ordered Ta1.75Nb1.25Cr (P-43m)
functional: WC
remark: doubtful: it includes the strain energy of another functional's geometry
ΔH_mix relative to Nb3Cr (Fm-3m) and Ta3Cr (Fm-3m): -18.24 meV per atom